Computed values

HCl/NiO(100) adsorption system with a bare substrate, coverage 0.73 per nm², reacted: split into Cl (on Ni) and H (on O), 1 Cl-H bond opened by r2SCAN+rVV10 (remark: not checked against measurements; no Hubbard U) -> reactive adsorption energy from the gas (negative if exothermic) -1.26 eV